{"formula": "Ir₂NiCoAl₄", "sg": "Cmmm, #65", "xc": "GGA-PBEsol", "DOS within ~0.2 eV of EF [states/eV per atom]": 0.407}